## Heusler ErInPd₂, (110) facet, film thickness 4.7 Å
PBEsol results
DOS near E_F (about ±0.2 eV): 2.205 states/eV per atom
near-E_F spin polarization: -83.19 %
highest spin magnetic moment among all atomic sites: 2.438 μB

## Cd₂Mg₂S₃Te (No. 156), (112̄0) facet, film thickness 10.5 Å
r²SCAN+D3(BJ) results
ionisation energy: 5.51 eV

## Ga₂HfZr (No. 119), (100) facet, film thickness 9.6 Å
HSE06 results
DOS near E_F (about ±0.2 eV): 0.563 states/eV per atom

## Ca₂Rh₂Sb (No. 15), (100) facet, film thickness 4.8 Å
PBEsol results
surface energy: 1.20 J/m²

## monazite-type bismuth phosphate (No. 14), P-site Mo (MoP), 1/4 substitution
PBEsol+SOC results
net magnetic moment of the simulation cell (spin only): 0.974 μB
highest spin magnetic moment among all atomic sites: 0.710 μB
largest orbital moment magnitude on any atom: 0.024 μB

## Co₃FeNi₃ (No. 160), (112̄0) facet, film thickness 6.1 Å
optPBE-vdW results
DOS near E_F (about ±0.2 eV): 1.229 states/eV per atom
near-E_F spin polarization: -73.94 %
highest spin magnetic moment among all atomic sites: 2.868 μB

## MnFe3Co (Imm2), (110) surface, 6.0 Å film
PBEsol results
remark: doubtful
mean nearest-neighbour distance: 2.397 Å
slab thickness d between the centres of the outermost atoms: 4.046 Å
shortest nearest-neighbor distance: 2.386 Å

## C₅Hf₄Ti (No. 87)
HSE06 results
computed energy gap: 0.00 eV

## AuGaS₂ (No. 166), (112̄0) facet, film thickness 7.2 Å
optB88-vdW results
ionisation energy: 6.27 eV

## MgMnGe (P4/nmm), (100) surface, 5.7 Å film
r²SCAN results
remark: doubtful
work function φ: 4.20 eV

## HfMoSb (I4/mmm), neutral Hf-on-Mo antisite, 30-atom cell, from the pure elements
r²SCAN-L results
remark: doubtful: it includes the strain energy of another functional's geometry
E_f: 0.44 eV

## Al₃As₄Ga₄P₃ (No. 8)
r²SCAN+D4 results
computed maximum gap around the Fermi energy: 1.704 eV
computed occupied-unoccupied gap: 1.704 eV

## C15 Fe₂Yb (No. 227), Fe-site Zn (ZnFe), 1/16 substitution
PBEsol results
remark: 4f moments left out
near-E_F spin polarization: -30.25 %
highest spin magnetic moment among all atomic sites: 1.838 μB

## CrZn4 (I4/m), (110) surface, 8.4 Å film
r²SCAN results
mean nearest-neighbour distance: 2.584 Å
slab thickness d between the centres of the outermost atoms: 7.188 Å
shortest nearest-neighbor distance: 2.558 Å

## Bi₂Hg (No. 164)
r²SCAN+D4 results
remark: doubtful
Fermi velocity averaged over the Fermi surface: 7.227 10⁵ m/s

## CuC4N2H4Cl2, Cd substituting for Cu in a sheet, 1 in 4
LDA results
remark: doubtful: the run may have ended in a false, metastable or unconverged electronic or spin state
work function φ: 5.26 eV

## MoRh₅RuTa (No. 38)
MACE-MPA-0 (machine-learned potential) results
bulk modulus: 301 GPa

## kesterite Cu2ZnSnSe4 (I-4), Re substituting for Sn, 1 in 5
optB88-vdW results
remark: doubtful: it includes the strain energy of another functional's geometry
ΔE_sub: 2.86 eV

## InSbSTe2 (Pm)
vdW-DF results
remark: doubtful: it includes the strain energy of another functional's geometry
formation energy per atom: -0.23 eV per atom

## NiCu2In (P4/mmm), Cd substituting for In, 1 in 8
r²SCAN results
DOS near E_F (about ±0.4 eV): 0.424 states/eV per atom

## AgAuBaMg (No. 160), neutral Ba vacancy (VBa), 32-atom simulation cell, with respect to the elemental phases
HSE06 results
remark: doubtful: it includes the strain energy of another functional's geometry
E_f: 2.44 eV

## BiI₆Na₂Tl (No. 146)
r²SCAN results
length of lattice vector a: 8.096 Å
unit-cell parameter c: 22.38 Å

## 1T-PtS2 (P-3m1)
TASK results
effective mass of electrons: 0.34 m_e

## VZrCN (R-3m), Mn substituting for V, 1 in 8
PBEsol results
length of lattice vector a: 3.110 Å
unit-cell parameter c: 29.83 Å
average nearest-neighbor distance at the 6-coordinate dopant site: 2.101 Å
change in average atomic volume: 0.182 %

## In4Ga2PAs5 (C2)
PBEsol results
computed occupied-unoccupied gap: 0.000 eV

## Pd₃Ta (No. 59), (100) facet, film thickness 9.1 Å
HISS results
computed energy gap: 0.00 eV

## Ba₄Pd₂STe (No. 74)
HSE06 results
formation energy per atom: -1.29 eV per atom

## FeHf₆Ni (No. 12), neutral H interstitial defect (Hᵢ), 32-atom simulation cell, with respect to the elemental phases
MACE-MPA-0 (machine-learned potential) results
E_f: -0.61 eV

## BaCl₄Pd (No. 60), (010) facet, film thickness 6.2 Å
HSE06 results
computed energy gap: 3.16 eV

## CoPdRh₂Sc₄ (No. 166), (101̄0) facet, film thickness 5.2 Å
HSE06 results
work function φ: 3.41 eV

## TiS₂ (titanium disulfide) (No. 141), Ti-site Re (ReTi), 1/8 substitution
r²SCAN+rVV10 results
remark: doubtful: the moment doesn't fit the electron count, so bands are partly filled on this k-mesh
net magnetic moment of the simulation cell (spin only): 2.773 μB
highest spin magnetic moment among all atomic sites: 1.524 μB

## Al₁₃Ge₂P₁₀Sb₅ (No. 5), dopants far apart
HSE06 results
remark: doubtful
computed maximum gap around the Fermi energy: 0.608 eV